Simulation summary

When Pd5CdAs in P4/mmm is calculated with r²SCAN, the density of electronic states g(E) within roughly 0.2 eV on either side of the Fermi level is 0.306 states/eV per atom.
We ran LDA on orthorhombic Y2CuAgSn in Amm2 and found that its density of electronic states g(E) within roughly 0.2 eV on either side of the Fermi level is 0.715 states/eV per atom.
When cubic Cu2In in Fd-3m is calculated with LDA, the density of electronic states g(E) within roughly 0.2 eV on either side of the Fermi level is 0.221 states/eV per atom.
When hexagonal PtAuGa in P63/mmc (lattice parameters set to PtNiGa values) is calculated with HSE06, the density of electronic states g(E) within roughly 0.2 eV on either side of the Fermi level is 0.267 states/eV per atom.
When Bi2Te3-type In2Te3 in R-3m (-1.2% uniaxial strain along [0001]) is calculated with rVV10, the density of electronic states g(E) within roughly 0.2 eV on either side of the Fermi level is 0.320 states/eV per atom, the E_strain is 0.465 meV atom⁻¹ and the longitudinal stress in uniaxial tension (+) or compression (−) is -0.408 GPa.
When unstrained MnCo2Sn (L2_1, Fm-3m) is measured, the ordered moment is 3.6 μB (for Mn). When Heusler MnCo2Sn ((001) biaxial strain, ε = +3%) is calculated with LDA, the density of electronic states g(E) within roughly 0.2 eV on either side of the Fermi level is 0.411 states/eV per atom, the Fermi-surface average of vF is 4.343 10⁵ m/s, the degree of spin polarisation around EF is 47.67 %, the maximum spin magnetic moment on a single atom is 3.019 μB, the E_strain is 16.27 meV atom⁻¹ and the ⟨σ∥⟩ (tension positive) is 7.159 GPa.
We ran optB86b-vdW on ZnNi in R-3m and found that its density of electronic states g(E) within roughly 0.2 eV on either side of the Fermi level is 0.711 states/eV per atom.
When orthorhombic Zr2NbCo2 in Immm ((001) biaxial strain, ε = +3.6%) is calculated with r²SCAN, the density of electronic states g(E) within roughly 0.2 eV on either side of the Fermi level is 0.822 states/eV per atom, the E_strain is 35.43 meV atom⁻¹ and the ⟨σ∥⟩ (tension positive) is 9.058 GPa.
We ran rSCAN on L12 lanthanum tristannide (remark: doubtful) and found that its density of electronic states g(E) within roughly 0.2 eV on either side of the Fermi level is 0.565 states/eV per atom.
When L12 CrPd3 in Pm-3m is calculated with WC (remark: not the ground state), the density of electronic states g(E) within roughly 0.2 eV on either side of the Fermi level is 1.356 states/eV per atom, the Fermi-surface average of vF is 2.574 10⁵ m/s, the degree of spin polarisation around EF is 54.94 % and the maximum spin magnetic moment on a single atom is 2.602 μB.
We ran r²SCAN on hexagonal SrCuP in P63/mmc and found that its density of electronic states g(E) within roughly 0.2 eV on either side of the Fermi level is 0.067 states/eV per atom.
When tetragonal RhIn2 in P4/mmm (lattice parameters set to CoIn2 values) is calculated with WC, the density of electronic states g(E) within roughly 0.2 eV on either side of the Fermi level is 0.438 states/eV per atom and the Fermi-surface average of vF is 8.050 10⁵ m/s.